HSE06@PBE gives a two-dimensional crystal of gallium(II) sulfide (-1.5% in-plane uniaxial strain perpendicular to the shortest lattice vector) a calculated VBM–CBM gap of 3.3 eV.